## pristine GaAs(110), surface Ga atom (bonded to 3 As, and to O of the adsorbate; 0.4 Å below the adsorbate-free surface's top heavy atom) beside intact adsorbed acetylacetone (enol), surface concentration Γ = 0.74 nm⁻²
HSE06 ΔSCF on r2SCAN+rVV10 geometries results
remark: its lab check passed, but had no case like this
Ga 2p3/2 binding energy shift relative to the substrate peak: 0.21 eV

## amorphous InGaZnO4 surface with OH at an areal density of 6.9 nm⁻², surface Ga atom (bonded to 3 O, and to Cl of the adsorbate; 1.2 Å below the adsorbate-free surface's top heavy atom) beside reacted SiHCl3 (split into Cl2HSi (on O) and Cl (on Ga)), surface concentration Γ = 0.86 nm⁻²
r2SCAN ΔSCF on r2SCAN+rVV10 geometries results
remark: its lab check passed, but had no case like this; one small patch, and a learned potential made the glass; the surface is metastable, as it has a lower form; other products may be lower
Ga 2p3/2 binding energy shift relative to the substrate peak: 0.77 eV
initial-state contribution to the Ga 2p3/2 core-level shift relative to the substrate peak: 0.47 eV
Ga 2p3/2 XPS shift due to final-state effects, measured from the substrate's own peak: 0.30 eV

## α-cristobalite SiO2(101) with 4.9 single silanols per nm², Ga atom (in C4H10Ga; bonded to 2 C, and to 2 O of the surface) of the adsorbed product of the step O-H* + GaEt3 → O-GaEt2* + C2H6, coverage 0.61 per nm²
r2SCAN ΔSCF on r2SCAN+rVV10 geometries results
remark: not checked against measurements; the product may have lower forms
core-level Ga 2p3/2 binding-energy shift (relative to Ga bonded to 3 C in gaseous GaEt3): -0.03 eV
initial-state part of the Ga 2p3/2 shift (relative to Ga bonded to 3 C in gaseous GaEt3): 0.38 eV
final-state (screening) part of the Ga 2p3/2 shift (relative to Ga bonded to 3 C in gaseous GaEt3): -0.41 eV

## pristine GaN(10-10), surface Ga atom (bonded to 4 N; 0.8 Å below the surface's top heavy atom; one of 6 alike)
r2SCAN ΔSCF on r2SCAN+rVV10 geometries results
remark: its lab check passed, but had no case like this
Ga 2p3/2 binding energy shift relative to the substrate peak: -0.35 eV
initial-state contribution to the Ga 2p3/2 core-level shift relative to the substrate peak: -0.47 eV
Ga 2p3/2 XPS shift due to final-state effects, measured from the substrate's own peak: 0.12 eV

## bare NiSi (010) substrate (Pnma axes, b < a, c), Ga atom (in CH3Ga; bonded to C, and to 2 Ni and 2 Si of the surface) of reacted GaMe3 (split into CH3Ga (on Ni and Si) and 2 × CH3 (on Si)), surface concentration Γ = 0.89 nm⁻²
r2SCAN ΔSCF on r2SCAN+rVV10 geometries results
remark: not checked against measurements; the thin slab distorts; the surface is metastable, as it has a lower form; other products may be lower
core-level Ga 2p3/2 binding-energy shift (relative to Ga bonded to 3 C in gaseous GaMe3, after adding the adsorbate-free surface's work function): -2.27 eV
initial-state part of the Ga 2p3/2 shift (relative to Ga bonded to 3 C in gaseous GaMe3, after adding the adsorbate-free surface's work function): 1.09 eV
final-state (screening) part of the Ga 2p3/2 shift (relative to Ga bonded to 3 C in gaseous GaMe3, after adding the adsorbate-free surface's work function): -3.36 eV

## gaseous triethylgallium (GaEt3), Ga atom (bonded to 3 C), free molecule
PBEsol ΔSCF on r2SCAN+rVV10 geometries results
remark: its lab check passed, but lacked some of these elements
ΔE_B(Ga 2p3/2) with Ga bonded to 3 C in gas-phase GaMe3 as zero: -0.41 eV

## amorphous HfO2 surface with OH at an areal density of 6.7 nm⁻², Ga atom (bonded to 3 C, and to O of the surface) of intact adsorbed GaEt3, surface concentration Γ = 0.84 nm⁻²
r2SCAN ΔSCF on r2SCAN+rVV10 geometries results
remark: not checked against measurements; one small patch, and a learned potential made the glass
core-level Ga 2p3/2 binding-energy shift (relative to Ga bonded to 3 C in gaseous GaEt3): -2.47 eV
initial-state part of the Ga 2p3/2 shift (relative to Ga bonded to 3 C in gaseous GaEt3): -1.41 eV
final-state (screening) part of the Ga 2p3/2 shift (relative to Ga bonded to 3 C in gaseous GaEt3): -1.06 eV

## amorphous Al2O3 surface with OH at an areal density of 7.2 nm⁻², Ga atom (bonded to 3 C, and to O of the surface) of intact adsorbed GaMe3, surface concentration Γ = 0.90 nm⁻²
PBEsol ΔSCF on r2SCAN+rVV10 geometries results
remark: not checked against measurements; one small patch, and a learned potential made the glass; the surface is metastable, as it has a lower form; a bond of the surface opens
ΔE_B(Ga 2p3/2) with Ga bonded to 3 C in gas-phase GaMe3 as zero: -2.25 eV

## adsorbate-free Mo(110), Ga atom (in C2H6Ga; bonded to 2 C, and to 4 Mo of the surface) of the adsorbed product of the step GaMe3 → GaMe2* + Me*, surface concentration Γ = 0.89 nm⁻²
r2SCAN ΔSCF on r2SCAN+rVV10 geometries results
remark: not checked against measurements; the product may have lower forms
core-level Ga 2p3/2 binding-energy shift (relative to Ga bonded to 3 C in gaseous GaMe3, after adding the adsorbate-free surface's work function): -2.48 eV
initial-state part of the Ga 2p3/2 shift (relative to Ga bonded to 3 C in gaseous GaMe3, after adding the adsorbate-free surface's work function): 0.89 eV
final-state (screening) part of the Ga 2p3/2 shift (relative to Ga bonded to 3 C in gaseous GaMe3, after adding the adsorbate-free surface's work function): -3.37 eV

## OH-terminated β-Ga2O3(010) with 5.8 terminal and 5.8 bridging hydroxyls per nm², surface Ga atom (bonded to 4 O; 1.6 Å below the surface's top heavy atom; one of 4 alike)
PBEsol ΔSCF on r2SCAN+rVV10 geometries results
remark: its lab check passed, but had no case like this
Ga 2p3/2 binding energy shift relative to the substrate peak: 0.07 eV

## gaseous gallium monochloride (GaCl), Ga atom (bonded to Cl), isolated molecule
r2SCAN ΔSCF on r2SCAN+rVV10 geometries results
remark: its lab check passed, but lacked some of these elements
ΔE_B(Ga 2p3/2) with Ga bonded to 3 C in gas-phase GaMe3 as zero: 2.24 eV
initial-state part of the Ga 2p3/2 shift (relative to Ga bonded to 3 C in gaseous GaMe3): 1.31 eV
final-state (screening) part of the Ga 2p3/2 shift (relative to Ga bonded to 3 C in gaseous GaMe3): 0.93 eV

## gaseous isopropoxodimethylgallium (GaMe2(OiPr)), Ga atom (bonded to O and 2 C), isolated molecule
PBEsol ΔSCF on r2SCAN+rVV10 geometries results
remark: its lab check passed, but lacked some of these elements
ΔE_B(Ga 2p3/2) with Ga bonded to 3 C in gas-phase GaMe3 as zero: 0.12 eV

## hydroxyl-covered wurtzite-type ZnO(0001) bearing 5.6 bridge-bonded OH groups per square nanometer, Ga atom (in C4H10Ga; bonded to 2 C, and to 2 O of the surface) of the adsorbed product of the step O-H* + GaEt3 → O-GaEt2* + C2H6, surface concentration Γ = 0.92 nm⁻²
PBEsol ΔSCF on r2SCAN+rVV10 geometries results
remark: not checked against measurements; the slab has an unscreened polarization field; the product may have lower forms
core-level Ga 2p3/2 binding-energy shift (relative to Ga bonded to 3 C in gaseous GaEt3): -3.16 eV

## amorphous Si3N4 bearing 4.3 NH2 groups and 4.3 NH groups per square nanometer, Ga atom (bonded to 3 C, and to N of the surface) of intact adsorbed GaMe3, surface concentration Γ = 0.86 nm⁻²
HSE06 ΔSCF on r2SCAN+rVV10 geometries results
remark: not checked against measurements; one small patch, and a learned potential made the glass; the surface is metastable, as it has a lower form
ΔE_B(Ga 2p3/2) with Ga bonded to 3 C in gas-phase GaMe3 as zero: -2.93 eV

## gaseous gallium tribromide (GaBr3), Ga atom (bonded to 3 Br), free molecule
HSE06 ΔSCF on r2SCAN+rVV10 geometries results
remark: its lab check passed, but lacked some of these elements
ΔE_B(Ga 2p3/2) with Ga bonded to 3 C in gas-phase GaMe3 as zero: 2.69 eV